r²SCAN+rVV10 predicts that La$_4$GeS$_3$ (space group R$\bar{3}$m) has a states at the Fermi level per eV per atom of its element (La 5d) of 0.44, a states at the Fermi level per eV per atom of its element (La 4f) of 0.095, a states at the Fermi level per eV per atom of its element (Ge 4s) of 0.001, a states at the Fermi level per eV per atom of its element (Ge 4p) of 0.16 and a states at the Fermi level per eV per atom of its element (S 3p) of 0.045. r2SCAN meta-GGA gives Pd3Pt2In2 (space group C2/m) a states at the Fermi level per eV per atom of its element (Pd 4d) of 0.30, a states at the Fermi level per eV per atom of its element (Pt 5d) of 0.36, a states at the Fermi level per eV per atom of its element (In 5s) of 0.074 and a states at the Fermi level per eV per atom of its element (In 5p) of 0.27. r²SCAN+U+rVV10 gives LiMn$_5$Br$_{12}$ (space group C2/m) a states at the Fermi level per eV per atom of its element (Mn 3d) of 0.31 and a states at the Fermi level per eV per atom of its element (Br 4p) of 0.44. r2SCAN meta-GGA gives Ba4LaNb3O12 (space group Fmm2) a states at the Fermi level per eV per atom of its element (Ba 5d) of 0.035, a states at the Fermi level per eV per atom of its element (La 5d) of 0.15, a states at the Fermi level per eV per atom of its element (La 4f) of 0.017, a states at the Fermi level per eV per atom of its element (Nb 4d) of 0.75 and a states at the Fermi level per eV per atom of its element (O 2p) of 0.037. r2SCAN meta-GGA gives HoGa$_3$ (space group Pm$\bar{3}$m) a states at the Fermi level per eV per atom of its element (Ho 5d) of 0.44, a states at the Fermi level per eV per atom of its element (Ga 4s) of 0.12 and a states at the Fermi level per eV per atom of its element (Ga 4p) of 0.27. r2SCAN meta-GGA predicts that Sm$_4$Fe$_3$B$_6$ (space group C2/m) has a states at the Fermi level per eV per atom of its element (Sm 5d) of 0.30, a states at the Fermi level per eV per atom of its element (Fe 3d) of 0.51 and a states at the Fermi level per eV per atom of its element (B 2p) of 0.073. r2SCAN meta-GGA predicts that Hf2Ge (space group I4/mcm) has a states at the Fermi level per eV per atom of its element (Hf 5d) of 0.46, a states at the Fermi level per eV per atom of its element (Ge 4s) of 0.011 and a states at the Fermi level per eV per atom of its element (Ge 4p) of 0.084. r²SCAN+rVV10 gives AmTl$_9$Po$_6$ (space group I4/m) a states at the Fermi level per eV per atom of its element (Am 6d) of 0.086, a states at the Fermi level per eV per atom of its element (Am 5f) of 2.27, a states at the Fermi level per eV per atom of its element (Tl 6s) of 0.058, a states at the Fermi level per eV per atom of its element (Tl 6p) of 0.047 and a states at the Fermi level per eV per atom of its element (Po 6p) of 0.41. r2SCAN meta-GGA predicts that Ti$_5$Te$_4$ (space group I4/m) has a states at the Fermi level per eV per atom of its element (Ti 3d) of 0.78, a states at the Fermi level per eV per atom of its element (Te 5s) of 0.005 and a states at the Fermi level per eV per atom of its element (Te 5p) of 0.12. r²SCAN+rVV10 predicts that Ag5MnCl12 (space group C2/m) has a states at the Fermi level per eV per atom of its element (Ag 4d) of 0.26, a states at the Fermi level per eV per atom of its element (Mn 3d) of 0.070 and a states at the Fermi level per eV per atom of its element (Cl 3p) of 0.16. r2SCAN meta-GGA gives Sc$_5$Ga$_4$Al (space group P4/mmm) a states at the Fermi level per eV per atom of its element (Sc 3d) of 0.56, a states at the Fermi level per eV per atom of its element (Ga 4s) of 0.043, a states at the Fermi level per eV per atom of its element (Ga 4p) of 0.13 and a states at the Fermi level per eV per atom of its element (Al 3p) of 0.11. r2SCAN meta-GGA predicts that La$_2$Rh$_2$Ag (space group Immm) has a states at the Fermi level per eV per atom of its element (La 5d) of 0.72, a states at the Fermi level per eV per atom of its element (La 4f) of 0.067, a states at the Fermi level per eV per atom of its element (Rh 4d) of 0.35 and a states at the Fermi level per eV per atom of its element (Ag 4d) of 0.070. r2SCAN meta-GGA predicts that Sr$_2$Ag$_2$In (space group C2/m) has a states at the Fermi level per eV per atom of its element (Sr 4d) of 0.66, a states at the Fermi level per eV per atom of its element (Ag 4d) of 0.047, a states at the Fermi level per eV per atom of its element (In 5s) of 0.048 and a states at the Fermi level per eV per atom of its element (In 5p) of 1.05. r2SCAN meta-GGA predicts that Sr$_3$Ir$_2$As$_4$ (space group C2/m) has a states at the Fermi level per eV per atom of its element (Sr 4d) of 0.20, a states at the Fermi level per eV per atom of its element (Ir 5d) of 0.55, a states at the Fermi level per eV per atom of its element (As 4s) of 0.018 and a states at the Fermi level per eV per atom of its element (As 4p) of 0.37. r2SCAN meta-GGA predicts that La$_2$Ni$_3$SnGe$_4$ (space group P$\bar{4}$m2) has a states at the Fermi level per eV per atom of its element (La 5d) of 0.35, a states at the Fermi level per eV per atom of its element (La 4f) of 0.072, a states at the Fermi level per eV per atom of its element (Ni 3d) of 0.44, a states at the Fermi level per eV per atom of its element (Sn 5s) of 0.035, a states at the Fermi level per eV per atom of its element (Sn 5p) of 0.13 and a states at the Fermi level per eV per atom of its element (Ge 4s) of 0.040. r2SCAN meta-GGA predicts that Y$_2$MnGe$_3$ (space group Pmm2) has a states at the Fermi level per eV per atom of its element (Y 4d) of 0.63, a states at the Fermi level per eV per atom of its element (Mn 3d) of 0.63, a states at the Fermi level per eV per atom of its element (Ge 4s) of 0.044 and a states at the Fermi level per eV per atom of its element (Ge 4p) of 0.19.